First-principles data

crystal  space group  theory  result
monoclinic Al3PSbAs  Cm  PET-OMAD-S (machine-learned potential)  G_Hill 33.51 GPa; Young's modulus E in the Hill approximation 85.74 GPa; highest Γ-point phonon frequency of the simulation cell 411.1 cm-1; ΔE_mix vs. Cm Al3PAs2 and Cm Al3PSb2 17.18 meV per atom; ν_VRH 0.279; hardness (Vickers, empirical estimate) 5.060 GPa
CaV2As2  P-3m1  PET-OMat-S (machine-learned potential)  G_Hill 30.55 GPa; Young's modulus E in the Hill approximation 80.98 GPa; single-crystal elastic constant C11 115.6 GPa; single-crystal elastic constant C12 65.39 GPa; single-crystal elastic constant C13 50.96 GPa; single-crystal elastic constant C33 129.5 GPa
monoclinic ordered LiGaSe0.5S1.5  Cm  PET-OMAD-S (machine-learned potential)  G_Hill 17.01 GPa; Young's modulus E in the Hill approximation 44.80 GPa; highest Γ-point phonon frequency of the simulation cell 485.7 cm-1; ΔE_mix vs. R3m LiGaS2 and R3m LiGaSe2 27.01 meV per atom; ν_VRH 0.317; longitudinal wave velocity of the polycrystalline aggregate 4.354 km s⁻¹
tetragonal ordered Al0.25In0.25Ga0.5Sb  P-42m  PET-OMAD-S (machine-learned potential)  G_Hill 25.71 GPa; Young's modulus E in the Hill approximation 65.54 GPa; highest Γ-point phonon frequency of the simulation cell 305.1 cm-1; ΔE_mix vs. P-43m Al3InSb4 and P-43m InGa3Sb4 1.893 meV per atom; ν_VRH 0.275; hardness (Vickers, empirical estimate) 3.883 GPa
monoclinic ordered Li2La2Si2.5Ge0.5  Cm  PET-MAD-S 1.6 (machine-learned potential)  G_Hill 40.52 GPa; Young's modulus E in the Hill approximation 99.48 GPa; highest Γ-point phonon frequency of the simulation cell 433.8 cm-1; ΔE_mix vs. Cmcm Li2La2Ge3 and Cmcm Li2La2Si3 8.809 meV per atom; ν_VRH 0.227; longitudinal wave velocity of the polycrystalline aggregate 5.082 km s⁻¹
orthorhombic Co3Mn  Pmmm  PET-OMat-S (machine-learned potential)  G_Hill 117.5 GPa; Young's modulus E in the Hill approximation 255.7 GPa; ν_VRH 0.088; longitudinal wave velocity of the polycrystalline aggregate 5.397 km s⁻¹; polycrystalline transverse sound velocity 3.628 km s⁻¹; Debye temperature from elastic constants 534.0 K
monoclinic Al5In2AsSbP5  Cm  PET-MAD-S 1.6 (machine-learned potential)  G_Hill 37.35 GPa; Young's modulus E in the Hill approximation 94.70 GPa; highest Γ-point phonon frequency of the simulation cell 434.1 cm-1; ΔE_mix vs. P1 In2Al5AsSb6 and P1 In2Al5AsP6 24.90 meV per atom; ν_VRH 0.268; hardness (Vickers, empirical estimate) 5.640 GPa
orthorhombic Ca2Rb2Cs3As3  Imm2  PET-MAD-S 1.6+D3(BJ) (machine-learned potential)  G_Hill 12.98 GPa; Young's modulus E in the Hill approximation 32.40 GPa; highest Γ-point phonon frequency of the simulation cell 195.5 cm-1; ΔE_mix vs. I4/mmm Rb5Ca2As3 and I4/mmm Cs5Ca2As3 9.684 meV per atom; ν_VRH 0.249; longitudinal wave velocity of the polycrystalline aggregate 3.154 km s⁻¹
rhombohedral Ti2Hf2C3N  R-3m  PET-OMat-S (machine-learned potential)  G_Hill 171.6 GPa; Young's modulus E in the Hill approximation 416.9 GPa; single-crystal elastic constant C11 478.8 GPa; single-crystal elastic constant C12 131.6 GPa; single-crystal elastic constant C13 128.3 GPa; single-crystal elastic constant C33 459.8 GPa
rhombohedral NbTa3TiC5  R3m  MACE-MPA-0 (machine-learned potential)  G_Hill 208.1 GPa; Young's modulus E in the Hill approximation 518.9 GPa; single-crystal elastic constant C11 604.2 GPa; single-crystal elastic constant C12 191.9 GPa; single-crystal elastic constant C13 223.9 GPa; single-crystal elastic constant C33 584.4 GPa
trigonal ordered Sn0.5Ge0.25Si0.25  P3m1  MACE-MPA-0 (machine-learned potential)  G_Hill 18.01 GPa; Young's modulus E in the Hill approximation 48.28 GPa; single-crystal elastic constant C11 73.41 GPa; single-crystal elastic constant C12 39.71 GPa; single-crystal elastic constant C13 33.56 GPa; single-crystal elastic constant C33 94.70 GPa
monoclinic Ag2Li  P2/m  MACE-MPA-0 (machine-learned potential)  G_Hill 16.25 GPa; Young's modulus E in the Hill approximation 43.86 GPa
Ag3Zn7  P3m1  PET-MAD-S 1.6 (machine-learned potential)  G_Hill 39.21 GPa; Young's modulus E in the Hill approximation 102.2 GPa; single-crystal elastic constant C11 129.3 GPa; single-crystal elastic constant C12 65.33 GPa; single-crystal elastic constant C13 57.49 GPa; single-crystal elastic constant C33 162.7 GPa
monoclinic ordered Zn3Al0.5Ga1.5O6  Pm  SevenNet-l3i5 (machine-learned potential)  G_Hill 45.52 GPa; Young's modulus E in the Hill approximation 124.7 GPa; highest Γ-point phonon frequency of the simulation cell 687.4 cm-1; ΔE_mix vs. R3m Zn3Ga2O6 and R3m Zn3Al2O6 13.88 meV per atom
Na2TaNbO6  P4/mmm  PBEsol  G_Hill 112.3 GPa; Young's modulus E in the Hill approximation 283.8 GPa; single-crystal elastic constant C11 341.7 GPa; single-crystal elastic constant C12 186.2 GPa; single-crystal elastic constant C13 73.34 GPa; single-crystal elastic constant C33 455.8 GPa
monoclinic Zn6CdO7  C2/m  MACE-MPA-0 (machine-learned potential)  G_Hill 55.45 GPa; Young's modulus E in the Hill approximation 149.1 GPa